DFT results

r²SCAN predicts that an O atom (bonded to 2 In and 1 Zn at 1.88 to 2.13 Å) in amorphous InZnO_x (In/Zn = 1/2) (non-defective cell, melt-quench realization 4) (remark: such values missed their lab check; a learned potential made the glass) has a ¹⁷O quadrupolar coupling constant C_Q of 2.66 MHz and an electric field gradient asymmetry parameter of 0.43. rev-vdW-DF2 gives the reaction (Cp)* → cyclo[CCHCHCHCH]* + H* on Si-terminated NiSi2(111) precovered with 7.8 O per nm² (surface cell area 1.15 nm²) (remark: this method missed its lab check on clean surfaces' barriers; the layer has a lower arrangement that the search missed; the surface itself rearranges; counts from the reactant's rearranged layer; the search may have missed a lower arrangement of the layer; may include a further rebuilding of the surface) a coverage-induced shift of the transition-state energy from its clean-surface value, both relative to the gas phase of 0.15 eV. r2SCAN+rVV10 predicts that the clean ZrN(100) surface with an adsorbed Ta_4 cluster (most stable three-dimensional or standing geometry) (remark: the program warned about an electronic state) has a d_min(Ta-Ta) in the cluster of 2.44 Å, a shortest adsorbate–N(surface) distance of 2.08 Å, a net Bader charge of the cluster of -0.21 e, a Hirshfeld net spin population N↑ − N↓ of the cluster of 2.7 μB and a cluster adhesion energy referenced to the unrelaxed gas-phase cluster in its supported shape (positive means bound) of 7.90 eV. PBEsol on HSE06 geometries predicts that Mn on Ga's site in zinc-blende GaP in F-43m (charge 0, spin 2, about C3v symmetry, nucleus: Mn with 4 P at 2.40 to 2.42 Å, part of the defect and with the most spin) (remark: not checked against measurements; rough, as it's sensitive to the k-mesh) has an e²Qq/h (⁵⁵Mn) of 38.3 MHz. GGA-PBEsol gives the band of the C-H stretch of CH bonded to two C and Hf (10 modes per cell) at the reacting site after the step O-H* + HfCp2Cl2 → O-Hf(C5H5)2Cl* + HCl on hydroxylated monoclinic HfO2(-111), with 2.3 terminal OH and 2.3 bridging OH per nm² (1.3 nm² cell) (remark: not checked against measurements; the product may have lower forms) a per-cell infrared absorption intensity for light polarized normal to the surface of 21 km/mol. r²SCAN gives cubic SiC in F4̄3m (fully relaxed (001)[110] shear deformation) a deformation energy (21% strain in shear) of 343.7 meV atom⁻¹, a deformation energy (24.5% strain in shear) of 451.3 meV atom⁻¹, a deformation energy (28% strain in shear) of 559.5 meV atom⁻¹, a deformation energy (28.5% strain in shear) of 575.0 meV atom⁻¹ and a deformation energy (28.9% strain in shear) of 585.0 meV atom⁻¹. GGA-PBEsol gives randomly placed Zn atoms on Si sites in orthorhombic TiSi₂ in Fddd (defect-to-lattice-site ratio 2.9:100, corresponding to 4% of the silicon positions) a typical nearest-neighbor distance d(Zn–Zn) of 4.80 Å, a typical shortest Zn–Ti distance for each Zn atom of 2.60 Å, a typical shortest Zn–Si distance for each Zn atom of 2.53 Å, a typical nearest-neighbor distance d(Ti–Ti) of 3.15 Å, a typical shortest Ti–Si distance for each Ti atom of 2.53 Å and a typical nearest-neighbor distance d(Si–Si) of 2.52 Å. HSE06 on r2SCAN+rVV10 geometries predicts that polar orthorhombic (Pca21) ZrO2 with Y on 6.25% of the cation sites and H on 3.12% of the anion sites (stress-free, one quasi-random Zr30Y2O62H2 cell, uniform polarization reversal with oxygen crossing the cation planes, through Pbcm) has a calculated VBM–CBM gap (at the transition state) of 5.58 eV.